lithium metathiogermanate (Li2GeS3) (space group No. 36) | PBEsol | volume 20.1 Å³/atom
NbNiAl2 (space group No. 119) | PBEsol | energy of formation -0.27 eV/atom
alpha-PbO (space group P4/nmm), -1.5% biaxial strain in the (001) plane | PBE+D3(BJ) | strain normal to the (001) plane 2.014 %
NaGe3P3 (space group No. 26), -1% biaxial strain in the (001) plane | PBE | computed smallest direct gap 1.519 eV
HCrO2 (space group No. 63) | PBEsol (remark: doubtful: it includes the strain energy of another functional's geometry) | energy of formation -1.64 eV/atom; vs lab value: Cr2O3(H2O) (phase not stated): formation enthalpy = -358 kcal/mol (298 K)
ordered InSe0.75S0.25 (space group No. 187) | r2SCAN | mean electron mass 0.13 m_e
1T-hafnium diselenide | PBE+D3(BJ) | computed band gap 0.27 eV; vs lab value: band gap = 1.13 eV (n-type)
ordered Ga0.75Al0.25N (space group No. 215), +1% biaxial strain in the (001) plane | PBEsol | static permittivity 10.0